| Compound | System | Theory | Remark | Smallest bond length d(In–P) [Å] | Maximum bond distance r_max(In–P) [Å] | Surface–adsorbate In–F bond length [Å] | Surface–adsorbate In–Cl bond length [Å] |
|---|---|---|---|---|---|---|---|
| bare InP(110) surface | surface In atom (bonded to 2 P, and to F and Cl of the adsorbate; 0.7 Å below the adsorbate-free surface's top heavy atom) beside reacted ClF3 (split into Cl (on In and P), 2 × F (on In) and F (on P)), surface concentration Γ = 0.68 nm⁻² | r2SCAN+rVV10 | other products may be lower | 2.45 | 2.46 | 2.09 | 2.73 |